Simulation summary

When monoclinic AlTe [C2/m, no. 12] is calculated with r2SCAN+D3(BJ), the average distance d$_{avg}$ from Al to the 4 nearest atoms is 2.642 Å. When monoclinic CsAlTe$_{2}$ [C2/c, no. 15] is calculated with r²SCAN, the average distance d$_{avg}$ from Al to the 4 nearest atoms is 2.629 Å. When monoclinic InGaAlVAs$_{4}$ [Pm, no. 6] is calculated with r²SCAN, the average distance d$_{avg}$ from Al to the 4 nearest atoms is 2.470 Å and the average distance d$_{avg}$ from V to the 4 nearest atoms is 2.480 Å. When monoclinic AlGa$_{3}$SiO$_{8}$ [Cm, no. 8] is calculated with r²SCAN, the average distance d$_{avg}$ from Al to the 4 nearest atoms is 1.892 Å and the average distance d$_{avg}$ from Ga to the 4 nearest atoms is 1.867 Å. When triclinic CdAlGaSe$_{3}$Te [P1, no. 1] is calculated with r²SCAN, the average distance d$_{avg}$ from Al to the 4 nearest atoms is 2.461 Å. When orthorhombic Sc$_{2}$Al$_{3}$AgSe$_{8}$ [Imm2, no. 44] is calculated with HSE, the average distance d$_{avg}$ from Al to the 4 nearest atoms is 2.512 Å.